r²SCAN on r²SCAN+rVV10 geometries run on bare (0001)-oriented slab of hexagonal La2O3, C atom (in C4F3; bonded to C and F, and to O of the surface; C-C 1.34 Å, C-F 1.36 Å, C-surface O 1.26 Å) of reacted hexafluorobutadiene (split into 3 × F (on La) and C4F3 (on La and O)), adsorbed at a surface density of 0.83 × 10¹⁴ per cm² (remark: other products may be lower; a little less sure, as it converged slowly) finished: Bader charge of C (with the core hole, counting its charge) = 0.21 e, adsorbate's gain of Bader electrons with the core hole (which overstates the charge transfer) = 0.90
r²SCAN on r²SCAN+rVV10 geometries run on hydroxylated anatase TiO2(001), with 4.7 terminal OH per nm², C atom (in C9H24N3Ti; bonded to 3 H and C; one of 3 alike) of the adsorbed product of the step O-H* + Ti(NEtMe)4 → O-Ti(NEtMe)3* + HNEtMe, coverage 0.78 per nm² (remark: the real surface's full reconstruction is left out; the product may have lower forms) finished: Bader charge of C (ground state) = 0.14 e, Bader charge of C (with the core hole, counting its charge) = -1.08 e, adsorbate's gain of Bader electrons with the core hole (which overstates the charge transfer) = 0.08, range of the initial-state C 1s shifts over the like atoms (highest less lowest) = 0.26 eV
r²SCAN on r²SCAN+rVV10 geometries run on uncovered, distorted (100) face of TaN in its cubic phase, C atom (bonded to 3 H and C; one of 2 alike) of intact adsorbed AlMe2(OiPr), adsorbed at a surface density of 0.65 × 10¹⁴ per cm² (remark: the thin slab distorts; the surface is metastable, as it has a lower form) finished: Bader charge of C (ground state) = -0.04 e, range of the initial-state C 1s shifts over the like atoms (highest less lowest) = 0.18 eV
DFT (r2SCAN) run on 4H-SiC, F at the C position paired with Ga at the Si position (FC–GaSi), 4H, charge +2, sites Si[4 C, 1.89–1.90 Å] and C[4 Si, 1.89 Å] finished: Bader charge of C (one atom 4.0 Å from the defect's centre) = -2.77 e
r²SCAN on r²SCAN+rVV10 geometries run on hydroxyl-covered monoclinic ZrO2(-111) with a bridging OH density of 4.5 × 10¹⁴ cm⁻², C atom (in C6H16HfN2; bonded to 2 H, N and C; one of 2 alike) of the adsorbed product of the step O-H* + O-Hf(NEtMe)3* → (O)2Hf(NEtMe)2* + HNEtMe (earlier: Hf(NEtMe)4 binds at O-H and loses NEtMe as HNEtMe), adsorbed at a surface density of 0.75 × 10¹⁴ per cm² (remark: the product may have lower forms) finished: Bader charge of C (ground state) = 0.43 e, Bader charge of C (with the core hole, counting its charge) = -0.74 e, adsorbate's gain of Bader electrons with the core hole (which overstates the charge transfer) = 0.15, range of the initial-state C 1s shifts over the like atoms (highest less lowest) = 0.23 eV
r²SCAN on r²SCAN+rVV10 geometries run on hydroxylated α-Al2O3(0001) termination with 15.3 μ-OH/nm², C atom (in C4H10O2Sb; bonded to 2 H, O and C; one of 2 alike) of the adsorbed product of the step O-H* + Sb(OEt)3 → O-Sb(OEt)2* + EtOH, adsorbed at a surface density of 0.73 × 10¹⁴ per cm² (remark: the product may have lower forms; less sure, as electrons probably drifted into a level that the hole pulls down) finished: Bader charge of C (with the core hole, counting its charge) = -0.56 e, adsorbate's gain of Bader electrons with the core hole (which overstates the charge transfer) = 0.13
r²SCAN on r²SCAN+rVV10 geometries run on bare Ta(110), C atom (in C4F2; bonded to C, and to 4 Ta of the surface) of reacted hexafluorobutadiene (split into 4 × F (on Ta) and C4F2 (on Ta)), coverage 0.81 per nm² (remark: other products may be lower) finished: Bader charge of C (ground state) = -0.84 e, Bader charge of C (with the core hole, counting its charge) = -1.46 e, adsorbate's gain of Bader electrons with the core hole (which overstates the charge transfer) = 0.94
r²SCAN on r²SCAN+rVV10 geometries run on hydroxylated rutile SnO2(110) with terminal OH groups at 4.7 per nm² and bridging OH groups at 4.7 per nm², C atom (in C2H3O2; bonded to 3 H and C) of the adsorbed product of the step OH* + AcOH → OAc* + H2O, adsorbed at a surface density of 0.78 × 10¹⁴ per cm² (remark: the product may have lower forms) finished: Bader charge of C (ground state) = 0.01 e, Bader charge of C (with the core hole, counting its charge) = -1.11 e, adsorbate's gain of Bader electrons with the core hole (which overstates the charge transfer) = 0.14